Task: estimate the an optimally tuned hybrid (PBE-based) result for Ag₃LiO₂ [Ibam, No. 72].
Answer: tuned short-range Hartree–Fock exchange fraction 15.9 % and quadratic spread of the Wannier function used to tune the functional 1.29 Å²